{"formula": "LaMgNi2Ga2", "sg": "No. 164", "case": "at 6 GPa", "xc": "PET-OMat-S (machine-learned potential)", "lowest ω_opt(Γ) (< 0 if imaginary) [cm-1]": 85.61}
{"formula": "Ga6N2P3As", "sg": "No. 156", "case": "+3% biaxial strain in the (0001) plane, other dimensions held", "xc": "MACE-MPA-0 (machine-learned potential)", "remark": "without LO-TO splitting", "highest phonon wavenumber at q = 0 (without LO–TO splitting) [cm-1]": 495}
{"formula": "GdIr3Pt2", "sg": "No. 191", "xc": "MACE-MPA-0 (machine-learned potential)", "formation energy [eV atom⁻¹]": -0.46}
{"formula": "BaAg2MoS4", "sg": "No. 23", "xc": "BLYP", "remark": "not the ground state", "volume per atom [Å³ per atom]": 27.3}
{"formula": "Mg2C3", "sg": "Pnnm", "xc": "DFT (r2SCAN)", "formation energy [eV atom⁻¹]": -0.01, "measured": "formation enthalpy = 79.5 kJ/mol, or 0.165 eV/atom (298 K)"}
{"formula": "MgZn7O8", "sg": "P3m1", "case": "-1.5% biaxial strain in the (0001) plane", "xc": "rVV10", "computed Eg^dir [eV]": 0.941}
{"formula": "Cs4TlF5", "sg": "No. 79", "xc": "DFT (LDA)", "computed Eg^dir [eV]": 4.635}
{"formula": "In7SnPb", "sg": "P312", "xc": "OFR2", "volume per atom [Å³ per atom]": 26.3}